First-principles data

binary-encounter-Bethe (BEB) theory on Hartree-Fock orbitals with an ωB97M-V threshold gives gaseous InMe2(SMe) (name: (methanethiolato)dimethylindium) (remark: not checked against measurements) a total electron-impact ionization cross section at 70 eV of 16.9 Å², a total electron-impact ionization cross section at 100 eV of 16.3 Å², a total electron-impact ionization cross section at 200 eV of 12.8 Å², a total electron-impact ionization cross section at 500 eV of 7.53 Å² and a total electron-impact ionization cross section at 1000 eV of 4.58 Å². binary-encounter-Bethe (BEB) theory on Hartree-Fock orbitals with an ωB97M-V threshold predicts that gaseous MoEtCl4 (name: tetrachloro(ethyl)molybdenum) (remark: not checked against measurements; Hartree-Fock's electronic state may differ from DFT's) has a total electron-impact ionization cross section at 70 eV of 21.4 Å², a total electron-impact ionization cross section at 100 eV of 20.8 Å², a total electron-impact ionization cross section at 200 eV of 16.4 Å², a total electron-impact ionization cross section at 500 eV of 9.53 Å² and a total electron-impact ionization cross section at 1000 eV of 5.76 Å². binary-encounter-Bethe (BEB) theory on Hartree-Fock orbitals with an ωB97M-V threshold gives gaseous CdCl (name: cadmium monochloride) (remark: not checked against measurements) a total electron-impact ionization cross section at 70 eV of 7.74 Å², a total electron-impact ionization cross section at 100 eV of 7.46 Å², a total electron-impact ionization cross section at 200 eV of 5.99 Å², a total electron-impact ionization cross section at 500 eV of 3.62 Å² and a total electron-impact ionization cross section at 1000 eV of 2.24 Å². binary-encounter-Bethe (BEB) theory on Hartree-Fock orbitals with an ωB97M-V threshold predicts that gaseous GaMe2(OiPr) (name: isopropoxodimethylgallium) (remark: not checked against measurements) has a total electron-impact ionization cross section at 70 eV of 18.1 Å², a total electron-impact ionization cross section at 100 eV of 17.8 Å², a total electron-impact ionization cross section at 200 eV of 14.5 Å², a total electron-impact ionization cross section at 500 eV of 8.76 Å² and a total electron-impact ionization cross section at 1000 eV of 5.41 Å². binary-encounter-Bethe (BEB) theory on Hartree-Fock orbitals with an ωB97M-V threshold gives gaseous In(NCO)2 (name: bis(isocyanato)indium) (remark: not checked against measurements) a total electron-impact ionization cross section at 70 eV of 11.2 Å², a total electron-impact ionization cross section at 100 eV of 11.5 Å², a total electron-impact ionization cross section at 200 eV of 9.96 Å², a total electron-impact ionization cross section at 500 eV of 6.31 Å² and a total electron-impact ionization cross section at 1000 eV of 3.96 Å². binary-encounter-Bethe (BEB) theory on Hartree-Fock orbitals with an ωB97M-V threshold predicts that gaseous MnI3 (name: manganese triiodide) (remark: not checked against measurements; its ionization threshold is unsure; Hartree-Fock's electronic state may differ from DFT's; spin-contaminated) has a total electron-impact ionization cross section at 70 eV of 17.7 Å², a total electron-impact ionization cross section at 100 eV of 16.4 Å², a total electron-impact ionization cross section at 200 eV of 12.2 Å², a total electron-impact ionization cross section at 500 eV of 6.87 Å² and a total electron-impact ionization cross section at 1000 eV of 4.12 Å². binary-encounter-Bethe (BEB) theory on Hartree-Fock orbitals with an ωB97M-V threshold gives gaseous SbH3 (name: antimony trihydride) (remark: not checked against measurements) a total electron-impact ionization cross section at 70 eV of 5.92 Å², a total electron-impact ionization cross section at 100 eV of 5.37 Å², a total electron-impact ionization cross section at 200 eV of 3.84 Å², a total electron-impact ionization cross section at 500 eV of 2.08 Å² and a total electron-impact ionization cross section at 1000 eV of 1.22 Å². binary-encounter-Bethe (BEB) theory on Hartree-Fock orbitals with an ωB97M-V threshold predicts that gaseous SeH(SH) (name: hydrido(sulfanyl)selenium) (remark: not checked against measurements) has a total electron-impact ionization cross section at 70 eV of 8.57 Å², a total electron-impact ionization cross section at 100 eV of 7.94 Å², a total electron-impact ionization cross section at 200 eV of 5.86 Å², a total electron-impact ionization cross section at 500 eV of 3.25 Å² and a total electron-impact ionization cross section at 1000 eV of 1.92 Å². binary-encounter-Bethe (BEB) theory on Hartree-Fock orbitals with an ωB97M-V threshold predicts that gaseous SiH2(NH2)2 (name: diaminosilane) (remark: not checked against measurements) has a total electron-impact ionization cross section at 70 eV of 8.86 Å², a total electron-impact ionization cross section at 100 eV of 8.60 Å², a total electron-impact ionization cross section at 200 eV of 6.78 Å², a total electron-impact ionization cross section at 500 eV of 3.96 Å² and a total electron-impact ionization cross section at 1000 eV of 2.39 Å². binary-encounter-Bethe (BEB) theory on Hartree-Fock orbitals with an ωB97M-V threshold gives gaseous PbH2 (name: lead dihydride) (remark: not checked against measurements; too low, as an outer core shell is left out) a total electron-impact ionization cross section at 70 eV of 5.56 Å², a total electron-impact ionization cross section at 100 eV of 4.94 Å², a total electron-impact ionization cross section at 200 eV of 3.44 Å², a total electron-impact ionization cross section at 500 eV of 1.83 Å² and a total electron-impact ionization cross section at 1000 eV of 1.06 Å². binary-encounter-Bethe (BEB) theory on Hartree-Fock orbitals with an ωB97M-V threshold gives gaseous Co(MeCp)H (name: hydrido(methylcyclopentadienyl)cobalt) (remark: not checked against measurements; its ionization threshold is unsure; Hartree-Fock's electronic state may differ from DFT's) a total electron-impact ionization cross section at 70 eV of 16.1 Å², a total electron-impact ionization cross section at 100 eV of 15.9 Å², a total electron-impact ionization cross section at 200 eV of 13.0 Å², a total electron-impact ionization cross section at 500 eV of 7.88 Å² and a total electron-impact ionization cross section at 1000 eV of 4.87 Å². binary-encounter-Bethe (BEB) theory on Hartree-Fock orbitals with an ωB97M-V threshold predicts that gaseous GaI3 (name: gallium triiodide) (remark: not checked against measurements) has a total electron-impact ionization cross section at 70 eV of 17.4 Å², a total electron-impact ionization cross section at 100 eV of 16.0 Å², a total electron-impact ionization cross section at 200 eV of 11.8 Å², a total electron-impact ionization cross section at 500 eV of 6.67 Å² and a total electron-impact ionization cross section at 1000 eV of 4.03 Å².